formula & system & method & remark & result \\
\hline
interstitial H$_2$ in an amorphous In–Ga–Zn oxide with atomic ratio In:Ga:Zn = 1:3:6 & mean over sites beside voids & DD-PBE0 + transition-state theory with r2SCAN prefactors & a learned potential made the glass; not checked against measurements & decimal logarithm of the lowest-barrier H$_2$ hopping rate per second at 100 °C, charge 0 -1.2; decimal logarithm of the lowest-barrier H$_2$ hopping rate per second at 250 °C, charge 0 2.6; decimal logarithm of the lowest-barrier H$_2$ hopping rate per second at 400 °C, charge 0 4.7 \\
oxygen vacancy in amorphous indium–gallium–zinc oxide (In:Ga:Zn atomic ratio 1:1:2) & mean over sites & HSE06 + transition-state theory with r2SCAN prefactors & a learned potential made the glass; not checked against measurements & log10 of the vacancy hop rate (s⁻¹), lowest-barrier hop, charge state +2, 100 °C 3.8; log10 of the vacancy hop rate (s⁻¹), lowest-barrier hop, charge state +2, 250 °C 6.5; log10 of the vacancy hop rate (s⁻¹), lowest-barrier hop, charge state +2, 400 °C 8.0 \\
oxygen vacancy in amorphous indium–zinc oxide (In:Zn atomic ratio 1:5) & mean over sites & DD-PBE0 + transition-state theory with r2SCAN prefactors & a learned potential made the glass; not checked against measurements; only 5 of 24 sites gave a value; in r2SCAN it would probably ionise first at most sites; a larger cell would probably lower r2SCAN's barrier at most sites & log10 of the vacancy hop rate (s⁻¹), lowest-barrier hop, charge state 0, 100 °C -4.3; log10 of the vacancy hop rate (s⁻¹), lowest-barrier hop, charge state 0, 250 °C 0.9; log10 of the vacancy hop rate (s⁻¹), lowest-barrier hop, charge state 0, 400 °C 3.7 \\
O vacancy holding two H in amorphous Ga-Zn oxide (Ga:Zn = 1:5) & mean over sites & HSE06 + transition-state theory with r2SCAN prefactors & a learned potential made the glass; not checked against measurements & common logarithm of the jump frequency in s⁻¹ for the lowest-barrier H migration step among metal cations, charge state 0, at 100 °C 4.2; common logarithm of the jump frequency in s⁻¹ for the lowest-barrier H migration step among metal cations, charge state 0, at 250 °C 6.8; common logarithm of the jump frequency in s⁻¹ for the lowest-barrier H migration step among metal cations, charge state 0, at 400 °C 8.2 \\
interstitial H in amorphous In-Ga-Zn oxide (In:Ga:Zn = 4:2:3) & mean over sites & HISS + transition-state theory with r2SCAN prefactors & a learned potential made the glass; not checked against measurements & log10(rate/s⁻¹) at T = 100 °C, Grotthuss-type proton hop from O to O with the lowest barrier, charge +1 4.3; log10(rate/s⁻¹) at T = 250 °C, Grotthuss-type proton hop from O to O with the lowest barrier, charge +1 6.8; log10(rate/s⁻¹) at T = 400 °C, Grotthuss-type proton hop from O to O with the lowest barrier, charge +1 8.2 \\
O-site vacancy in the amorphous phase of InGaZnO$_4$ & mean over sites & HSE06 + transition-state theory with r2SCAN prefactors & a learned potential made the glass; not checked against measurements & log10 of the vacancy hop rate (s⁻¹), lowest-barrier hop, charge state +2, 100 °C 4.4; log10 of the vacancy hop rate (s⁻¹), lowest-barrier hop, charge state +2, 250 °C 6.9; log10 of the vacancy hop rate (s⁻¹), lowest-barrier hop, charge state +2, 400 °C 8.3 \\
O vacancy holding two H in amorphous In-Ga oxide (In:Ga = 1:1) & mean over sites & r2SCAN + transition-state theory & a learned potential made the glass; not checked against measurements & log₁₀(k/s⁻¹), 2 M–H → M–H + hydroxyl via the lowest barrier, charge state 0, 100 °C -3.4; log₁₀(k/s⁻¹), 2 M–H → M–H + hydroxyl via the lowest barrier, charge state 0, 250 °C 1.3; log₁₀(k/s⁻¹), 2 M–H → M–H + hydroxyl via the lowest barrier, charge state 0, 400 °C 4.0 \\
hydrogen interstitial (H_i) in a-In-Ga-Zn-O with In:Ga:Zn = 2:1:1 & mean over sites & DD-PBE0 + transition-state theory with r2SCAN prefactors & a learned potential made the glass; not checked against measurements; in r2SCAN it would probably ionise first at some sites & common logarithm of the jump frequency in s⁻¹ for the lowest-barrier H migration step among metal cations, charge state -1, at 100 °C 2.3; common logarithm of the jump frequency in s⁻¹ for the lowest-barrier H migration step among metal cations, charge state -1, at 250 °C 5.4; common logarithm of the jump frequency in s⁻¹ for the lowest-barrier H migration step among metal cations, charge state -1, at 400 °C 7.2 \\
V_O filled by two H in amorphous In-Ga-Zn-O, In:Ga:Zn = 2:1:3 & mean over sites & HISS + transition-state theory with r2SCAN prefactors & a learned potential made the glass; not checked against measurements; a larger cell would probably lower r2SCAN's barrier at some sites & log₁₀(k/s⁻¹), 2 M–H → M–H + hydroxyl via the lowest barrier, charge state 0, 100 °C -3.4; log₁₀(k/s⁻¹), 2 M–H → M–H + hydroxyl via the lowest barrier, charge state 0, 250 °C 1.3; log₁₀(k/s⁻¹), 2 M–H → M–H + hydroxyl via the lowest barrier, charge state 0, 400 °C 3.9 \\
V_O filled by two H in amorphous In-Ga-Zn-O, In:Ga:Zn = 4:1:1 & mean over sites & DD-PBE0 + transition-state theory with r2SCAN prefactors & a learned potential made the glass; not checked against measurements; in r2SCAN it would probably ionise first at some sites; a larger cell would probably lower r2SCAN's barrier at most sites & log10 of the rate per second for two metal-bound H converting to H$_2$, lowest-barrier path, charge 0, at 100 °C -4.4; log10 of the rate per second for two metal-bound H converting to H$_2$, lowest-barrier path, charge 0, at 250 °C 0.8; log10 of the rate per second for two metal-bound H converting to H$_2$, lowest-barrier path, charge 0, at 400 °C 3.7 \\
oxygen vacancy in amorphous indium–gallium oxide (In:Ga atomic ratio 1:5) & mean over sites & HSE06 + transition-state theory with r2SCAN prefactors & a learned potential made the glass; not checked against measurements & log10 of the vacancy hop rate (s⁻¹), lowest-barrier hop, charge state +2, 100 °C 3.2; log10 of the vacancy hop rate (s⁻¹), lowest-barrier hop, charge state +2, 250 °C 6.0; log10 of the vacancy hop rate (s⁻¹), lowest-barrier hop, charge state +2, 400 °C 7.6 \\
V_O filled by two H in amorphous In-Ga-Zn-O, In:Ga:Zn = 1:4:1 & mean over sites & HSE06 (relaxed in HSE06) + transition-state theory with r2SCAN prefactors & a learned potential made the glass; not checked against measurements & common logarithm of the jump frequency in s⁻¹ for the lowest-barrier H migration step among metal cations, charge state 0, at 100 °C 0.9; common logarithm of the jump frequency in s⁻¹ for the lowest-barrier H migration step among metal cations, charge state 0, at 250 °C 4.4; common logarithm of the jump frequency in s⁻¹ for the lowest-barrier H migration step among metal cations, charge state 0, at 400 °C 6.3 \\
O vacancy holding one H in amorphous In-Ga oxide (In:Ga = 2:1) & mean over sites & HISS + transition-state theory with r2SCAN prefactors & a learned potential made the glass; not checked against measurements; in r2SCAN it would probably ionise first at some sites & common logarithm of the jump frequency in s⁻¹ for the lowest-barrier H migration step among metal cations, charge state +1, at 100 °C -11.1; common logarithm of the jump frequency in s⁻¹ for the lowest-barrier H migration step among metal cations, charge state +1, at 250 °C -4.1; common logarithm of the jump frequency in s⁻¹ for the lowest-barrier H migration step among metal cations, charge state +1, at 400 °C -0.2 \\
oxygen vacancy in amorphous indium–gallium oxide (In:Ga atomic ratio 1:2) & mean over sites & HSE06 (relaxed in HSE06) + transition-state theory with r2SCAN prefactors & a learned potential made the glass; not checked against measurements & log10 of the vacancy hop rate (s⁻¹), lowest-barrier hop, charge state +2, 100 °C 3.4; log10 of the vacancy hop rate (s⁻¹), lowest-barrier hop, charge state +2, 250 °C 6.0; log10 of the vacancy hop rate (s⁻¹), lowest-barrier hop, charge state +2, 400 °C 7.6 \\
hydrogen interstitial (H_i) in a-In-Ga-Zn-O with In:Ga:Zn = 2:3:1 & mean over sites & r2SCAN + transition-state theory & a learned potential made the glass; not checked against measurements; in r2SCAN it would probably ionise first at some sites & common logarithm of the jump frequency in s⁻¹ for the lowest-barrier H migration step among metal cations, charge state -1, at 100 °C 0.9; common logarithm of the jump frequency in s⁻¹ for the lowest-barrier H migration step among metal cations, charge state -1, at 250 °C 4.5; common logarithm of the jump frequency in s⁻¹ for the lowest-barrier H migration step among metal cations, charge state -1, at 400 °C 6.4 \\
interstitial H in amorphous In-Ga-Zn oxide (In:Ga:Zn = 5:1:3) & mean over sites & HSE06 (relaxed in HSE06) + transition-state theory with r2SCAN prefactors & a learned potential made the glass; not checked against measurements & log10(rate/s⁻¹) at T = 100 °C, Grotthuss-type proton hop from O to O with the lowest barrier, charge +1 4.0 \\